{"formula": "cubic O4 Si1 Ti1", "sg": "F-43m", "case": "vanadium substituting for Si, site fraction 1/4", "xc": "WC", "remark": "doubtful: it includes the strain energy of another functional's geometry", "substitution energy E_sub [eV]": 1.83}
{"formula": "CdZn6O7", "sg": "Imm2", "case": "Al substituting for Zn (site 3 of 3), 1 in 12", "xc": "HSE06", "remark": "doubtful: it includes the strain energy of another functional's geometry", "substitution energy E_sub [eV]": -3.07}
{"formula": "trigonal Al3 Cu2", "sg": "P-3m1", "case": "Ir substituting for Cu (IrCu), site fraction 1/12", "xc": "optB88-vdW", "remark": "doubtful: it includes the strain energy of another functional's geometry", "substitution energy E_sub [eV]": -2.52}
{"formula": "Sr2InSbO6", "sg": "P21/c", "case": "S substituting for O (site 3 of 3), 1 in 24", "xc": "HSE06", "remark": "doubtful: it includes the strain energy of another functional's geometry", "substitution energy E_sub [eV]": 3.56}
{"formula": "tetragonal Au1 Cu2 Pd5", "sg": "I4/mmm", "case": "Ag substituting for Cu (AgCu), site fraction 1/8", "xc": "PET-OMat-S (machine-learned potential)", "substitution energy E_sub [eV]": 0.18}
{"formula": "delta-Pd2Al3", "sg": "P-3m1", "case": "Ni substituting for Al (11-fold site), 1 in 27", "xc": "r2SCAN", "remark": "doubtful", "substitution energy E_sub [eV]": 1.77}
{"formula": "orthorhombic B4 N3 P1", "sg": "Amm2", "case": "Si substituting for P (SiP), site fraction 1/8", "xc": "HSE06", "remark": "doubtful: it includes the strain energy of another functional's geometry", "substitution energy E_sub [eV]": 2.98}
{"formula": "monoclinic Si8 Ta2 Ti1 Zr1", "sg": "C2", "case": "Nb substituting for Ta (NbTa), site fraction 1/6", "xc": "SG4", "remark": "doubtful: it includes the strain energy of another functional's geometry", "substitution energy E_sub [eV]": -0.41}
{"formula": "cubic C1 In2 La6 O1", "sg": "Fm-3m", "case": "Zn substituting for In (ZnIn), site fraction 1/8", "xc": "LDA", "remark": "doubtful: it includes the strain energy of another functional's geometry", "substitution energy E_sub [eV]": 1.40}
{"formula": "monoclinic Hf1 Si2", "sg": "C2/c", "case": "Pb substituting for Si (PbSi) (next to 6 Hf and 2 Si), site fraction 1/20", "xc": "AM05", "remark": "doubtful: it includes the strain energy of another functional's geometry", "substitution energy E_sub [eV]": 2.63}
{"formula": "In3Ga2P5", "sg": "Cm", "case": "Al substituting for In (site 1 of 3), 1 in 9", "xc": "PET-OMat-S (machine-learned potential)", "substitution energy E_sub [eV]": -0.82}
{"formula": "Al4N3P", "sg": "Cmc21", "case": "C substituting for N (site 1 of 2), 1 in 18", "xc": "HSE06", "substitution energy E_sub [eV]": 3.73}